Crystal	Symmetry	System	Theory	Remark	Result
HfZrO4	Pc, No. 7	hydrogen at an interstitial site, total magnetization (μB): 0 for q = +1, 1 for q = 0	HISS	one charge is never the lowest (negative U); the host also self-traps holes; such values missed their lab check	photoluminescence linewidth at 0 K for recombination of a valence-band hole with the defect in charge state 0 0.64 eV
c-In2O3	-	oxygen self-interstitial complexed with silicon on the indium site, charge +2, spin 1/2, on the In site with 6 O at a mean 2.19 Å, about C1 symmetry, nucleus: Si with 6 O at 1.73 to 1.92 Å, part of the defect, 1.87 Å from the atom with the most spin	r2SCAN on HSE06 geometries	-	Voronoi atomic spin population ρ -0.008 electrons
bimolecular gas-phase exchange TiBr4 + AlI3 → TiBr3I + AlBrI2	-	-	collision-limit rate theory on CCSD(T)//ωB97X-D3(BJ)	not checked against measurements; no saddle was found, and the real rate may be far lower	upper-bound log₁₀[k_∞(100 °C)/(cm³ molec⁻¹ s⁻¹)] -9.8; upper-bound log₁₀[k_∞(200 °C)/(cm³ molec⁻¹ s⁻¹)] -9.8; upper-bound log₁₀[k_∞(300 °C)/(cm³ molec⁻¹ s⁻¹)] -9.7; upper-bound log₁₀[k_∞(400 °C)/(cm³ molec⁻¹ s⁻¹)] -9.7
polar orthorhombic HfO2	Pca21, No. 29	silicon on the oxygen site, at the 4a Wyckoff position with 3 Hf + 1 O neighbours, average distance 2.21 Å	r2SCAN with HSE06 band edges	-	zero-phonon line for hole capture in charge state +2 3.05 eV; structural relaxation energy after a defect of charge +2 captures a hole 0.98 eV; mean energy of the phonons coupled to hole capture by a centre of charge +2 62 meV; classical hole capture barrier from the configuration coordinate diagram (initial charge +2) 1.08 eV; photoluminescence linewidth at 300 K for recombination of a valence-band hole with the defect in charge state +2 0.64 eV
V_O with added N near the a-Al2O3/a-InGaZnO4 interface	-	distance from interface 2 into the amorphous Al2O3: 0.4 Å	TASK	one site in one model; includes a wider rearrangement of the stack; an unsure charge correction; the same calculation in HSE06 missed its lab check	thermodynamic transition level ε(+4/+2) relative to the valence band maximum of amorphous InGaZnO4 0.82 eV
gas-phase dissociative ionization e⁻ + AsCl2(NEt2) → AsCl(NEt2)⁺ + Cl + 2 e⁻	-	-	PBE0-D3(BJ)//ωB97X-D3(BJ)	not checked against measurements	reaction threshold energy from thermochemistry at 0 K 9.95 eV
H-capped Si(100)-(2×1) dimer surface, one H per dimer atom, after Br substitution of 1.7 H per square nanometre	-	removal of one surface atom as SiBr2(g), 1.18 nm² surface cell	HSE06//r2SCAN+rVV10	not checked against measurements; an upper bound	removal energy at the easiest site found, with any ligands taken from the surface 5.76 eV
gas-phase reaction MoO2I2 + HCl → MoO2ClI + HI	-	-	ωB97X-D3(BJ)	-	entropy of activation at 298 K with respect to the free reactants (singlet channel, 1 bar standard state) -142.8 J/(mol K); ZPE contribution to ΔH‡ relative to the separated reactants on the singlet surface -4.2 kJ/mol
amorphous mixed oxide of indium, gallium and zinc in the atomic proportions 10:1:1	-	O atom (bonded to 4 In; 2.81 Å from the defect) at interstitial H (charge -1; as H on metal; nearest metals In at 1.7 Å, In at 2.2 Å, Zn at 2.3 Å, Zn at 3.4 Å and In at 3.5 Å)	r²SCAN	not checked against measurements; a learned potential made the glass; usually not the lowest form at this charge; includes a lasting rearrangement of the glass; without the cell's charged background, about 0.2 eV higher per unit of positive charge; with the core hole its sign may differ	ΔE_B(O 1s, initial state) with respect to the pristine-film O average -0.02 eV; initial-state chemical shift of the O 1s XPS binding energy from the same atom's defect-free value -0.17 eV
SiI(ads) → I(ads) + Si(ads) on Mo(110) with 16.9 Si atoms per nm² preadsorbed	-	surface cell area 1.12 nm²	optB88-vdW//rev-vdW-DF2	the same calculation in rev-vdW-DF2 missed its lab check on clean surfaces' barriers; the barrier may be too high, as the path starts above the reactants' lowest state; the saddle has no imaginary mode on a rigid slab; the clean surface's value is doubtful	transition-state destabilisation relative to the clean surface, both energies referenced to the gas (positive = less stable) 1.58 eV
SF6 adsorbed on H-terminated 4H-SiC(0001), with one H on each top Si atom	-	molecularly adsorbed at 1.02 per nm²	r2SCAN+rVV10	-	E_def,surf 0.00 eV; adsorbate distortion energy 0.00 eV; interaction energy between the distorted adsorbate and distorted surface -0.17 eV; nonlocal correlation contribution to the adsorption energy (dispersion) -0.15 eV
dissociation of adsorbed cyclo[CH(SiH3)CHCHCHCH] into adsorbed Cp and adsorbed SiH3 on Ru/Si-terminated CsCl-type RuSi(110)	-	-	r2SCAN+rVV10//rev-vdW-DF2	the same calculation in rev-vdW-DF2 missed its lab check; it probably has a faster way to split	activation barrier relative to the adsorbed reactant 1.04 eV; transition-state energy relative to the gas-phase reactant -1.65 eV
B1-phase Al0.67Sc0.33N with Gd occupying 16.7% of cation sites	-	zero external stress, random alloy modelled by one Al24Sc16Gd8N48 SQS	r2SCAN+rVV10	-	ECN(Al) 5.1; mean bond length around Al 2.067 Å; ECN(Sc) 5.7; mean bond length around Sc 2.209 Å; ECN(Gd) 5.7; mean bond length around Gd 2.339 Å
amorphous InGaZnO4 of low density (4.75 g/cm³)	-	O atom (bonded to 4 In at 2.08 to 2.56 Å), defect-free, quenched sample 1	LAK on r2SCAN geometries	such values missed their lab check; a learned potential made the glass	¹⁷O QCC (C_Q) 1.77 MHz
fluorinated (0001)-oriented alpha-phase Al2O3, fluorine areal density 10.2×10¹⁴ cm⁻²	-	reaction Al* + 3 F* + 3 SiBr4(g) → Al vacancy + AlBr3(g) + 3 SiFBr3(g) at a top Al atom (originally bonded to 3 F and 3 O), rebuilt surface geometry, in-plane cell area 1.37 nm²	HSE06-D3(BJ)//r2SCAN+rVV10	r2SCAN+rVV10 missed its lab check on which materials etch; the starting site has a lower form; the surface has many rebuilt forms, and lower ones may exist	energy of the overall reaction per atom removed 3.71 eV
the gas-phase dissociative ionization e⁻ + SeEtCl → SeCl⁺ + C2H5 + 2 e⁻	-	-	ωB97M-V//ωB97X-D3(BJ)	not checked against measurements	reaction threshold energy from thermochemistry at 0 K 11.90 eV
amorphous indium zinc oxide (1:1 In:Zn) with one O replaced by Cl	-	parent site O, CN = 3: Zn 1.95 Å, In 2.05 Å, In 2.11 Å, Fermi level: CBM, references: ½Cl2, ½O2	r²SCAN	a learned potential made the glass; not checked against measurements; one site in one model; in a larger cell the conduction band may take its electrons; includes a lasting rearrangement of the glass	E_form, charge state -1 3.67 eV
IrF2* + H* → IrF* + HF* on the Si-terminated IrSi(011) surface (b < a < c)	-	-	rev-vdW-DF2	this method missed its lab check; an earlier saddle may be higher	barrier height from the separately adsorbed reactants 0.10 eV
gas-phase ion-pair formation e⁻ + AlMe(NiPr2) → Al(NiPr2)⁺ + CH3⁻ + e⁻	-	-	PBE0-D3(BJ)//ωB97X-D3(BJ)	not checked against measurements	reaction threshold energy from thermochemistry at 0 K 9.03 eV
Si vacancy with added 4 H near the interface of nitrided SiO2 on 4H-SiC(11-20)	-	4H-SiC side, 2.2 Å from interface no. 1	r²SCAN	one site in one model; shallow levels aren't counted	energetically favoured defect charge q throughout the energy gap of 4H-SiC 0.00 e
bimolecular gas-phase exchange VOCl3 + Al(CH3)3 → VO(CH3)Cl2 + Al(CH3)2Cl	-	-	PW6B95-D3(BJ)//ωB97X-D3(BJ)	not checked against measurements	enthalpy of reaction at 298 K -52.2 kJ/mol
TiN	Fm-3m, No. 225	randomly placed H atoms on N sites, 12.0 defects per 100 lattice sites, i.e. 24% of the N sublattice, static lattice, directionally averaged	PBEsol + Kubo-Greenwood	not checked against measurements	ρ_res 142 μΩ cm; concentration-normalised residual resistivity of the defects 12 μΩ cm per % of sites
the aqueous cleavage of the Si-Si bond of SiH2(OH)-SiH3 (a cluster model of silicon) by water	-	3 further explicit waters, in pure water, an alternative to the lowest path found, associative path	LC-ωPBE-D3(BJ)/SMD//B3LYP-D4	this method missed its lab check	Gibbs free energy barrier at 25 °C (largest rise from the reactants or any preceding minimum) 122.3 kJ/mol
hexagonal 2H-MoSe2 (P63/mmc) with Mo sites 3.12% occupied by Nb (5.0×10²⁰ dopants/cm³)	-	neutral dopants periodically arranged in the layered bulk, cell fixed to the undoped r2SCAN+rVV10 one, spin-orbit interaction omitted	LAK on r2SCAN+rVV10 geometries	not checked against measurements	computed undoped band-gap energy E_g0 1.063 eV